First-principles data

r²SCAN run on HP-rubidium triborate finished: shortest B–O bond length = 1.37 angstrom, shortest Rb–O bond length = 2.74 angstrom
r²SCAN run on Ni12 Si7 Y2 (P-6) finished: Fermi-level DOS projected onto Y 4d orbitals (per eV per Y atom) = 0.55, Fermi-level DOS projected onto Ni 3d orbitals (per eV per Ni atom) = 0.40, Fermi-level DOS projected onto Si 3p orbitals (per eV per Si atom) = 0.25
r²SCAN run on ZrP₂O₇ (zirconium pyrophosphate) (P2₁/c) finished: main component V_zz of the EFG tensor at Zr = -1.46 ×10²¹ V/m², quadrupole asymmetry parameter for zirconium = 0.72, Zr quadrupolar coupling constant C_Q (absolute value) = 6.21 MHz, frequency of the uppermost Zr NQR line = 1.72 MHz
r²SCAN run on Al1 Ga1 Mg4 Ni2 (P-6m2) finished: mean net atomic charge of Mg from Bader analysis = 1.48 e, mean net atomic charge of Ni from Bader analysis = -2.88 e, mean net atomic charge of Ga from Bader analysis = -0.77 e, mean net atomic charge of Al from Bader analysis = 0.61 e
r²SCAN+U+rVV10 run on Cl5 Cu1 Pt1 (C2/c) finished: mean net atomic charge of Cu from Bader analysis = 0.75 e, mean net atomic charge of Pt from Bader analysis = 1.02 e, mean net atomic charge of Cl from Bader analysis = -0.35 e
HSE06 run on Rb3HgMn2Cl9 (P-3m1) finished: largest unsigned sphere-projected magnetic moment among manganese sites = 4.45 μB
r²SCAN run on C2 N2 O1 Sc6 (C2/m) finished: main component V_zz of the EFG tensor at C = 0.48 ×10²¹ V/m², quadrupole asymmetry parameter for carbon = 0.71, main component V_zz of the EFG tensor at O = -1.21 ×10²¹ V/m², quadrupole asymmetry parameter for oxygen = 0.83, O quadrupolar coupling constant C_Q (absolute value) = 0.748 MHz, frequency of the uppermost O NQR line = 0.203 MHz
r²SCAN run on La2NiPdGe2 (P-6m2) finished: calculated E_gap = 0.00 eV
r²SCAN run on Cr4 Cu1 Mg1 Se8 (F-43m) finished: Fermi-level DOS projected onto Cu 3d orbitals (per eV per Cu atom) = 0.66, Fermi-level DOS projected onto Cr 3d orbitals (per eV per Cr atom) = 0.23, Fermi-level DOS projected onto Se 4p orbitals (per eV per Se atom) = 0.44
r²SCAN+U run on CuCoF4 (Cmmm) finished: main component V_zz of the EFG tensor at Cu = 26.5 ×10²¹ V/m², quadrupole asymmetry parameter for copper = 0.24, Cu quadrupolar coupling constant C_Q (absolute value) = 141 MHz, frequency of the uppermost Cu NQR line = 71.3 MHz, main component V_zz of the EFG tensor at Co = -9.21 ×10²¹ V/m², quadrupole asymmetry parameter for cobalt = 0.43
r²SCAN+rVV10 run on Pb2Sb2Te5 (P-3m1) finished: electron DOS effective mass = 0.42 m_e, effective density of states in the conduction band at 300 K = 6.8e+18 cm⁻³, ΔE to next CB = 0.17 eV, hole effective mass = 0.18 m_e, density-of-states mass m_d* for holes = 0.19 m_e, N_v at 300 K = 2e+18 cm⁻³
HSE06 run on Tl3Bi2PuS6 (C2/m) finished: calculated E_gap = 1.58 eV
r²SCAN run on Hf1 Ni1 Pd1 (Amm2) finished: bare intraband plasma frequency ħω_p = 3.64 eV, minimum unscreened plasma energy over polarizations = 2.10 eV, lowest plasmon energy ħω_pl = 11.84 eV, absorptance averaged over the solar spectrum in the opaque limit = 47 %, visible transmittance T_vis at a film thickness of 10 nm = 24 %, width of the photon-energy range with hyperbolic dispersion = 0.00 eV
r²SCAN run on Au1 Ba1 Si1 (P-6m2) finished: 450 nm reflectance = 47 %, 550 nm reflectance = 63 %, 633 nm reflectance = 57 %, 650 nm reflectance = 56 %
r²SCAN run on Pd3 Sb2 Y1 (C2/m) finished: Fermi-level DOS projected onto Y 4d orbitals (per eV per Y atom) = 0.47, Fermi-level DOS projected onto Pd 4d orbitals (per eV per Pd atom) = 0.25, Fermi-level DOS projected onto Sb 5s orbitals (per eV per Sb atom) = 0.024, Fermi-level DOS projected onto Sb 5p orbitals (per eV per Sb atom) = 0.35
r²SCAN+rVV10 run on Fe1 Fr2 S2 (Ibam) finished: energy above the convex hull = 24 meV/atom, crystallographic density D_x = 5.78 g/cm3, ΔH_f (incl. SOC) = -1.067 eV atom⁻¹